OH-terminated α-cristobalite SiO2(101), 4.9 single SiOH/nm², reaction O-Ru(EtCp)* + H2 → O-RuH* + EtCpH (co-reactant's ligand exchange; following O-H* + Ru(EtCp)(dmpd) → O-Ru(EtCp)* + Hdmpd; the grafted Ru is bonded to one O and one OH of the surface; dmpd = 2,4-dimethylpentadienyl), lateral cell area of 1.63 nm² / rev-vdW-DF2//r²SCAN+rVV10 (remark: r2SCAN+rVV10 missed its lab check on barriers; a higher saddle may lie on the way; a lower path may exist; a spin crossing wasn't calculated; the products lie above the transition state; the reference surface relaxed to a lower form; the saddle covers only part of the step) / transition-state energy relative to the adsorbed state: 0.29 eV / ΔE‡ measured from the infinitely separated reactants: -0.09 eV / energetic span δE, max(E_j − E_i) with state j after state i, desorption included: 3.69 eV